{"formula": "reaction Sc(MeCp)* + H* → Sc* + MeCpH* on Sc/Si-terminated ScSi(010) (axes c < a < b)", "case": "MeCpH: 1-methylcyclopentadiene", "xc": "r2SCAN+rVV10//rev-vdW-DF2", "remark": "this method puts whole depositions too far uphill", "reaction energy for separately adsorbed reactants and products [eV]": 2.02}
{"formula": "Cd-doped CaTiO₃ perovskite (1 Cd replacing Ca per 8 f.u.)", "case": "stress-free, space group Pm", "xc": "r2SCAN+rVV10", "remark": "not checked against measurements", "Cd effective coordination number": 6, "Δr_max(Cd) from the ideal site [Å]": 0.13, "average length of the bonds to titanium [Å]": 1.952, "shortest Ti bond length [Å]": 1.886, "Ti effective coordination number": 5.9, "Δr_max(Ti) from the ideal site [Å]": 0.09}
{"formula": "α-cristobalite SiO₂(101) surface with 4.9 single silanol groups/nm²", "case": "reaction O-H* + B(OiPr)3 → O-B(OiPr)2* + iPrOH (first ligand exchange), in-plane supercell area of 1.63 nm²", "xc": "r2SCAN+rVV10", "remark": "charges from the smooth valence density", "AIM charge of the reacting B atom in the transition structure [e]": 2.40}
{"formula": "isolated Zn(ads) at step B (triangular microfacet) of Ir(111)", "xc": "r2SCAN+rVV10", "remark": "the program warned about an electronic state", "closest Ir contact distance at the base of the step [Å]": 2.53, "Bader atomic charge at the step foot [e]": 0.47, "size of the Hirshfeld local spin moment at the step foot [Bohr magnetons]": 0.00}
{"formula": "Zn,W co-doped antipolar orthorhombic Pbca Hf₀.₅Zr₀.₅O₂ with 6.25% Zn and 6.25% W on the cation sites", "case": "zero pressure, one Hf₁₄Zr₁₄Zn₂W₂O₆₄ SQS", "xc": "r2SCAN+rVV10", "V/N_cation [Å³]": 32.91}
{"formula": "Ni2Si", "sg": "Pnma", "case": "free-standing 0.81 nm diameter [100] nanowire, 24 atoms per repeat, as Ni16Si8", "xc": "r2SCAN", "remark": "not checked against measurements; partly reconstructed from the ideal cut", "excess energy with respect to bulk at 0 K [eV/atom]": 0.774, "excess energy normalized by the nominal surface area at 0 K [J/m2]": 2.36}
{"formula": "multilayer MoS₂ (layers: 5, stacking: AbA BaB AcA CbC BcB)", "case": "atomic planes listed from the bottom, A/B/C for anions and a/b/c for cations", "xc": "optB86b-vdW", "remark": "not checked against measurements; this method probably binds layers somewhat too strongly", "interlayer binding energy per van der Waals gap [meV/Å²]": 25.29}
{"formula": "m-HfO₂", "case": "F at the O position adjacent to Zr at the Hf position, charge 0, spin 1/2, on the O site with 3 Hf at a mean 2.08 Å, about C1 symmetry, nucleus: F with 2 Hf at 2.10 to 2.25 Å and 1 Zr at 2.22 Å, part of the defect, 2.22 Å from the atom with the most spin", "xc": "DD-PBE0 on HSE06 geometries", "¹⁹F isotropic hyperfine interaction A_iso [MHz]": 14.4, "¹⁹F axial hyperfine parameter (A∥ − a_iso)/2 [MHz]": 26.2, "N↑ − N↓ in the atom's Voronoi cell [electrons]": 0.052}
{"formula": "amorphous Al₂O₃ with a surface OH density of 7.2 nm⁻²", "case": "O atom (bonded to C and Si; one of 3 alike) of intact adsorbed Si(OEt)4, adsorbed at an areal density of 0.45/nm²", "xc": "r2SCAN+rVV10", "remark": "one small patch, and a learned potential made the glass; the surface is metastable, as it has a lower form", "interatomic distance between bonded O and C atoms [Å]": 1.42, "interatomic distance between bonded O and Si atoms [Å]": 1.62, "height relative to the topmost heavy atom of the surface before adsorption [Å]": 2.3}
{"formula": "wurtzite AlN", "case": "Mg at the Al position adjacent to Ti at the Al position, charge -1, spin 1/2, about Cs symmetry, nucleus: N with 2 Al at 1.84 Å, 1 Ti at 1.90 Å and 1 Mg at 2.07 Å, 1.9 Å from the atom with the most spin", "xc": "HSE06", "site-projected net spin of p character (PAW sphere) [electrons]": -0.016}
{"formula": "pristine rhodium (111) substrate", "case": "O atom (in CO; bonded to C; one of 2 alike) of the adsorbed product of the step Co(C5H5)(CO)* → Co(C5H5)* + CO* (earlier: CoCp(CO)2 dissociates at its bond to CO), adsorbed at an areal density of 1.01/nm²", "xc": "PBEsol ΔSCF on r2SCAN+rVV10 geometries", "remark": "not checked against measurements; may be in another magnetic state; the product may have lower forms", "ΔE_B(O 1s) + Φ(adsorbate-free surface), relative to gaseous (C5H5)Co(CO)2, O bonded to C [eV]": -3.29}
{"formula": "the reaction Ru(acac)3* + H* → Ru(acac)2* + Hacac* on Ru(10-11)", "case": "Hacac: acetylacetone (enol), acac: acetylacetonate", "xc": "rev-vdW-DF2", "remark": "close to its periodic image, so may depend on the cell's size; the saddle is only one stage's, and another may be higher; the barrier may be far too high, as the path may not begin at the reactant's lowest pose; DFT didn't follow the whole path", "d(Ru–O) at the transition state for the bond being cleaved [Å]": 2.03, "O-H bond length in the transition state (forming bond) [Å]": 1.39, "absolute value of the transition-state imaginary frequency, frozen slab [cm^-1]": 1206, "zero-point energy correction to the forward activation energy [eV]": 0.01}
{"formula": "GeSe (amorphous)", "case": "reaction Ge-Ge + H2 → Ge-H + H-Ge of one molecule with one Ge-Ge bond, for one 2.55 Å bond taken as typical, between an attacked Ge with 2 Se and 2 Ge nearest neighbours and a leaving Ge with 3 Se and 1 Ge at 105°, 115° and 132° to the bond", "xc": "r2SCAN+rVV10", "remark": "a learned potential made the glass; includes a lasting rearrangement of the glass", "ZPE correction to the energy of the reactant complex (relative to the isolated molecule and pristine glass) [eV]": 0.13, "ΔE_ZPE for the reaction (starting from the free gas and the empty glass) [eV]": 0.14}
{"formula": "a-In–Ga–Zn–O with cation ratio In:Ga:Zn = 1:3:6", "case": "O atom (bonded to 1 In, 1 Ga and 2 Zn at 1.88 to 2.14 Å), quenched structure 5, no defects", "xc": "r2SCAN", "remark": "such values missed their lab check; a learned potential made the glass", "¹⁷O quadrupole coupling C_Q (eQV_zz/h) [MHz]": -3.12, "quadrupolar asymmetry": 0.21}
{"formula": "Cl_O in amorphous Ga-Zn oxide (Ga:Zn = 1:1)", "case": "averaged over sites", "xc": "DD-PBE0", "remark": "a learned potential made the glass; not checked against measurements; some of its traps are shallow in r2SCAN, and may ionise in a larger cell", "E_CBM - E(+/-) [eV]": 0.41}
{"formula": "single Ag adatom on the Mo(100) surface", "xc": "PBEsol", "shortest interatomic distance to Mo at the top of the lowest hopping barrier [Å]": 2.69, "elevation above the unadsorbed surface's outermost atom at the activated state of the easiest hop [Å]": 2.04, "net atomic charge from Bader analysis at the saddle of the easiest hop [e]": -0.32, "absolute Hirshfeld spin moment of the adatom at the saddle point of the easiest hop [Bohr magnetons]": 0.00}
{"formula": "F-terminated Ge(111) with one F per top-layer Ge atom", "case": "etch step Br2(g) → Br (on a further Ge) + Br (on the site's own Ge), with the surface's Ge-Ge and Ge-Ge (the named bond) parted (the first reaction of Br2 near the Ge-Ge back bond of (*Ge)2GeF2; once the site has reacted with 1 F2), surface area of 1.25 nm² per cell", "xc": "transition-state theory on rev-vdW-DF2//r2SCAN+rVV10", "remark": "r2SCAN+rVV10 missed its lab check on barriers; an adsorbed atom starts beneath the surface; another bond may react more easily", "common logarithm of the reaction frequency per free site in s⁻¹ at 25 °C, gas supplied at 1 Torr": -6.4, "common logarithm of the reaction frequency per free site in s⁻¹ at 250 °C, gas supplied at 1 Torr": -2.7, "common logarithm of the reaction frequency per free site in s⁻¹ at 600 °C, gas supplied at 1 Torr": -0.7, "log10 of the first-order rate constant in s⁻¹ for reaction of the adsorbed reactant at 25 °C": 0.8, "log10 of the first-order rate constant in s⁻¹ for reaction of the adsorbed reactant at 250 °C": 5.8}
{"formula": "step cyclo[C(CH₃)CH₂CH₂CH₂CH₂]* → cyclo[C(CH₃)CH₂CH₂CH₂CH]* + H* on silicon-terminated HfSi(210) (axes b < c < a)", "xc": "rev-vdW-DF2", "remark": "this method missed its lab check", "transition-state energy relative to the adsorbed reactant [eV]": 0.44}
{"formula": "a-In₂O₃", "case": "O atom (bonded to 4 In; 3.39 Å from the defect) at an O vacancy with one H 2.6 Å away (charge -1; as H on metal; the missing O was bonded to 4 In; the metals nearest to the vacant site are In at 1.8 Å, In at 2.1 Å, In at 2.3 Å, In at 3.0 Å and In at 3.9 Å)", "xc": "LAK on r2SCAN geometries", "remark": "such values missed their lab check; a learned potential made the glass; it may ionize in a larger cell; metals trap two of the electrons, and in HSE06 such forms are almost never as stable as charge +1", "¹⁷O quadrupole coupling C_Q (eQV_zz/h) [MHz]": 2.40}
{"formula": "reaction of SiH₃N(CH₃)₂ with PH₃ to form CH₃N(CH₃)SiH₂PH₂ and H₂ in the gas phase", "xc": "ωB97M-V//ωB97X-D3(BJ)", "remark": "this method missed its lab check on activation energies", "Δ‡H at 298 K (singlet PES, referenced to separated reactants) [kJ mol⁻¹]": 217.1}
{"formula": "a-InGaZnO₄", "case": "O atom (neighbours Ga at 1.83 Å (which has 3 O), Zn at 1.91 Å (4 O), Zn at 1.97 Å (4 O); 3.16 Å from the defect) at an O vacancy holding one H (charge 0; as H on metal; the missing O was bonded to 1 Ga and 2 Zn; nearest metals Ga at 1.9 Å, Zn at 1.9 Å, Zn at 2.2 Å, Zn at 3.4 Å and Ga at 3.8 Å)", "xc": "HSE06 on r2SCAN geometries", "remark": "not checked against measurements; a learned potential made the glass; it may ionize in a larger cell; this form is never the stable one in HSE06", "isotropic hyperfine interaction constant of the ¹⁷O nucleus [MHz]": -88.0, "principal value of A(¹⁷O) with the smallest magnitude [MHz]": -78.0, "¹⁷O hyperfine tensor eigenvalue of second-largest magnitude [MHz]": -79.0, "¹⁷O hyperfine tensor eigenvalue of greatest magnitude [MHz]": -108}
{"formula": "single interstitial Pt atom in a-W₅₀Si₂₀N₃₀", "case": "atom relaxed after insertion at the largest voids, unweighted mean over sites", "xc": "r2SCAN", "remark": "this method missed its lab check; a learned potential made the glass; single hops understate the barrier to diffusion", "energy barrier of the most facile single hop [eV]": 1.55, "E_sol at the saddle point of the easiest hop, referenced to bulk Pt [eV]": 1.41}
{"formula": "bare Ta(110)", "case": "ordered monolayer of the thiol C11H24OS (R-SH → RS* + ½ H2, R = 11-hydroxyundecyl), 5.21 molecules per nm², 2 per cell", "xc": "rev-vdW-DF2", "number of gauche defects in the tails [per cell]": 0, "average number of bonds to the surface [per molecule]": 3.5, "average S–Ta bond length (molecule–surface) [Å]": 2.52}
{"formula": "acetylacetone (enol) adsorbed on fluorinated anatase TiO2(001), with 4.7 terminal F per nm²", "case": "adsorbed as the whole molecule, 0.78 per square nanometre", "xc": "r2SCAN+rVV10", "remark": "the real surface's reconstruction is left out", "d_min(O_ads-Ti_surf) [Å]": 2.00, "largest Δr(O–H) upon adsorption [Å]": -0.048, "largest Δr(C–O) upon adsorption [Å]": 0.037, "largest change in C–C bond distance upon adsorption [Å]": -0.027}
{"formula": "amorphous In-Ga oxide (In:Ga = 1:1)", "case": "O atom (bonded to 1 In and 2 Ga; 3.47 Å from the defect) at interstitial H (charge -1; as a hydroxyl; nearest metals Ga at 2.4 Å, In at 2.5 Å, In at 2.6 Å, Ga at 2.6 Å and Ga at 2.8 Å)", "xc": "HSE06 on r2SCAN geometries", "remark": "such values missed their lab check; a learned potential made the glass; it may ionize in a larger cell; metals trap two of the electrons, and in HSE06 such forms are almost never as stable as charge +1; includes a lasting rearrangement of the glass", "¹⁷O quadrupole coupling C_Q (eQV_zz/h) [MHz]": 5.13}
{"formula": "an O vacancy near the interface of HfO2 on Ga-terminated GaAs(001)", "case": "4.4 Å into the amorphous HfO2 from interface 2, the lower cation-terminated (001) face of GaAs against HfO2, at a site bonded to 3 Hf", "xc": "HSE06", "remark": "one site in one model; this method missed its lab check", "isotropic 177Hf hyperfine splitting constant of the atom bearing the most spin density, in the +1 charge state [MHz]": 149.9}
{"formula": "layered hexagonal phase of GaN with a lutetium cation fraction of 33.3%, constrained to stay flat", "case": "lattice-matched in plane to wurtzite (0001), biaxially strained by -1%, one SQS supercell (Ga₃₂Lu₁₆N₄₈)", "xc": "r2SCAN+rVV10", "remark": "not checked against measurements", "energy referenced to the wurtzite film [meV per formula unit]": 395.4}
{"formula": "single Be atom inserted into an organosilicate glass network (SiCOH) with a 2:3 ratio of methyl groups to Si atoms", "case": "charge 0 e, most stable site in each amorphous cell, cell-averaged", "xc": "r2SCAN", "remark": "this method missed its lab check; the glass is a bond-switching model", "distance from Be to its nearest neighbor [Å]": 1.42}
{"formula": "the reaction Al(CH3)I2* → Al(CH3)I* + I* on Al/Cu-terminated θ-CuAl2(101)", "xc": "rev-vdW-DF2", "remark": "this method puts whole depositions too far uphill", "reaction energy for separately adsorbed reactants and products [eV]": -0.15}
{"formula": "a-SiOC (9 at.% C, H-free, Si₄₂C₁₀O₆₄ supercell)", "case": "reaction Si-O + H2S → Si-SH + H-O of one molecule with one Si-O bond, at one Si–O–Si linkage of 125°, 1.68 Å breaking bond selected for a low-energy saddle point, target Si bonded to 3 O and 1 C, leaving O to 2 Si", "xc": "PBE0-D3(BJ) on r2SCAN+rVV10 geometries", "remark": "not checked against measurements; the glass is a bond-switching model", "ΔE(free molecule + empty glass → pre-reaction complex) [eV]": -0.53}
{"formula": "tetragonal GeO₂", "case": "diffusion of interstitial Br, path: the lowest for long-range travel along one line, charge +1", "xc": "HSE06", "remark": "not checked against measurements", "minimum eigenvalue of ΔP_ij = P_ij(saddle) − ⟨P_ij(ground state)⟩, averaged over orientations, P being the elastic dipole tensor (positive for expansion) [eV]": -13.5, "middle principal value of the elastic dipole difference between the transition state and the orientational average of the ground state, positive for expansion [eV]": -1.1, "largest eigenvalue of ΔP_ij = P_ij(saddle) − ⟨P_ij(ground state)⟩ averaged over orientations (positive for lattice expansion) [eV]": 10.1}
{"formula": "Ta2Si", "sg": "I4/mcm", "case": "free-standing 1.03 nm thick (100) film, 10 atomic layers, both faces Si-terminated, 300 K, current along [010]", "xc": "PBEsol + non-self-consistent spin-orbit coupling on rescaled r2SCAN geometries", "remark": "not checked against measurements", "Sharvin conductance per width G_Sh/W at a Fermi-level offset of -0.2 eV [G₀/nm]": 4.05, "Sharvin conductance per width G_Sh/W at a Fermi-level offset of -0.1 eV [G₀/nm]": 3.72, "Sharvin conductance per width G_Sh/W at a Fermi-level offset of +0.1 eV [G₀/nm]": 3.42, "Sharvin conductance per width G_Sh/W at a Fermi-level offset of +0.2 eV [G₀/nm]": 4.05}